DFT results

delafossite LaCuO<sub>2</sub> in R-3m, under uniaxial strain of +3% in the [11-20] direction; LDA; theoretical VBM–CBM gap: 2.18 eV